Computed values

TiAlH6 [R-3]
functional: DFT (r2SCAN)
remark: doubtful: it relaxed to a cell whose proportions differ from the given one's by over 8%
formation energy: 0.05 eV per atom

LaAu2ZnAl2 [P-3m1]
functional: hybrid DFT (HSE06)
formation energy: -0.61 eV per atom

ordered Hf0.5Zr0.5Ni2Cu3 [Immm]
functional: vdW-DF2
formation energy: -0.17 eV per atom

Zr4GaC2S [P-6m2]
functional: AM05
formation energy: -1.11 eV per atom

CsLuSeTe [R3m]
functional: DFT (PBEsol)
formation energy: -1.49 eV per atom

Cu3AlS4 [I-42m]
functional: DFT (PBEsol)
formation energy: -0.54 eV per atom

W3Nb [Pm-3n]
functional: MS-B86bl
formation energy: 0.17 eV per atom

Al3B2P5 [R3m]
functional: DFT (r2SCAN)
formation energy: -0.35 eV per atom

BaSnS3 [R-3c]
functional: DFT (PBEsol)
formation energy: -1.10 eV per atom

Sr4PN3 [Cm]
functional: hybrid DFT (HSE06)
formation energy: -0.53 eV per atom

GaAl5As5Sb [P3m1]
functional: optB88-vdW
remark: doubtful: it includes the strain energy of another functional's geometry
formation energy: -0.46 eV per atom

Ag2ZnGeTe4 [I-4]
functional: BEEF-vdW
formation energy: -0.18 eV per atom

RhIn2 [P4/mmm]
functional: r2SCAN-L
formation energy: -0.36 eV per atom

Sb2Te2Se [P21/m]
functional: DFT-LDA
formation energy: -0.07 eV per atom

TlS3Cl [R3m]
functional: TM
formation energy: -0.10 eV per atom

ScTiZr6Cu4 [I4mm]
functional: hybrid DFT (HSE06)
formation energy: -0.11 eV per atom

ordered In0.5Ga0.5As0.5Sb0.5 [R3m]
functional: DFT (PBEsol)
formation energy: -0.13 eV per atom

Ag2CuSbSe4 [I-42m]
functional: BEEF-vdW
formation energy: -0.12 eV per atom

Ba3AsCl3 [Pm-3m]
functional: N12
formation energy: -1.95 eV per atom

VNi [Cmmm]
functional: SevenNet-l3i5 (machine-learned potential)
formation energy: -0.14 eV per atom

Sc3InGaN5 [Imm2]
functional: r2SCAN+SOC
formation energy: -1.29 eV per atom

ordered YZrIr2Al0.5Ga0.5 [C222]
functional: MACE-MPA-0 (machine-learned potential)
formation energy: -0.81 eV per atom

AgZn2InSe4 [I-42m]
functional: hybrid DFT (HSE06)
formation energy: -0.70 eV per atom

LaMn2AlGaC [P4mm]
functional: SevenNet-0 (machine-learned potential)
formation energy: -0.38 eV per atom